First-principles data

Y2ScMg [#123]
functional: DFT-r2SCAN
maximum ρλ over the transport axes: 32.0 ×10⁻¹⁶ Ω m²
transport spin polarization Pt: 13 %

anyuiite (AuPb2)
functional: DFT-r2SCAN
maximum ρλ over the transport axes: 16.9 ×10⁻¹⁶ Ω m²